Computed values

| Formula | System | Theory | Remark | Result |
|---|---|---|---|---|
| (101) surface of α-cristobalite SiO<sub>2</sub> with 4.9 Q³ silanols/nm² | band of the Si-O stretch of O bonded to Hf and Si (mixed with the Hf-O stretch of O bonded to Hf and Si; one mode per cell) at the reacting site before the step O-HfCl3* + H2S → O-HfCl2(SH)* + HCl (earlier: HfCl4 binds at O-H and loses Cl as HCl), in-plane cell area of 1.6 nm² | rev-vdW-DF2 | - | average interatomic distance in the bonds that stretch 1.631 Å |
| fluorinated wurtzite ZnO(10-10), with 11.9 F per nm² | band of the antisymmetric Zn-F stretch of F bonded to two Zn (mixed with the skeletal bend at Zn bonded to two F and two O; skeletal bend at Zn bonded to four F and O; the higher in wavenumber of 2 such; 8 modes per cell), in-plane cell area of 1.3 nm² | DFT-PBEsol | - | average interatomic distance in the bonds that stretch 1.937 Å |
| clean Si(001)-2×1 | band of the antisymmetric C-H stretch of CH3 bonded to Si (2 modes per cell) at the reacting site after the step SiH3CH3(g) → SiH2CH3* + H* (at neighbouring atoms of two dimers in one row (bare Si and bare Ge)), 2.4 nm² cell | DFT-PBEsol | the product may have lower forms | average interatomic distance in the bonds that stretch 1.104 Å |
| β-Si<sub>3</sub>N<sub>4</sub>(0001) with 6.0 NH<sub>2</sub>/nm² and 6.0 NH/nm² | band of the N-H stretch of hydrogen-bonded NH2 bonded to two Si (the lower in wavenumber of 2 such; one mode per cell) at the reacting site after the step N-H* + MoF6 → N-MoF5* + HF, in-plane cell area of 1.5 nm² | rev-vdW-DF2 | the product may have lower forms | average interatomic distance in the bonds that stretch 1.062 Å |
| bare α-Al2O3(0001) | band of the Al-O stretch of O bonded to two Al and Hf (mixed with the skeletal bend at Al bonded to six O; one mode per cell) at the reacting site after the step HfCl4 → HfCl3* + Cl*, 1.4 nm² cell | DFT-PBEsol | the product may have lower forms | average interatomic distance in the bonds that stretch 1.788 Å |
| In<sub>2</sub>O<sub>3</sub>(111) (bixbyite, hydroxylated, 3.4 bridging OH/nm²) | band of the Si-O stretch of O bonded to two In and Si (one mode per cell) at the reacting site after the step O-H* + SiMe3(NMe2) → O-SiMe3* + HNMe2, in-plane cell area of 1.8 nm² | rev-vdW-DF2 | the product may have lower forms | average interatomic distance in the bonds that stretch 1.657 Å |
| hydroxylated monoclinic HfO<sub>2</sub>(-111) with terminal and bridging OH densities of 2.3 and 2.3 nm⁻² respectively | band of the symmetric C-H stretch of CH3 bonded to N (2 modes per cell) at the reacting site after the step O-H* + SiMe2(NMe2)2 → O-SiMe2(NMe2)* + HNMe2, in-plane cell area of 1.3 nm² | r2SCAN+rVV10 | the product may have lower forms | average interatomic distance in the bonds that stretch 1.096 Å; longitudinal interatomic force constant (Cartesian IFC) of the bond 28.9 eV/Å² |
| Ge(100)-(2×1) with coadsorbed OH and H (one pair per dimer, all OH along one edge of the dimer row) | band of the antisymmetric C-H stretch of CH3 bonded to N (the lower in wavenumber of 2 such; 9 modes per cell) at the reacting site after the step O-H* + Hf(NMe2)4 → O-Hf(NMe2)3* + HNMe2, in-plane cell area of 1.3 nm² | DFT-PBEsol | the product may have lower forms | average interatomic distance in the bonds that stretch 1.111 Å |